MnRh2Se4 (manganese rhodium selenide) (space group #227) was studied in DFT-r2SCAN, where its net magnetic moment equals 0.00 μB per atom.